Computed values

monoclinic ZrTe2 [P21/m]
functional: DFT (r2SCAN)
remark: without LO-TO splitting
top optical phonon: 201 cm⁻¹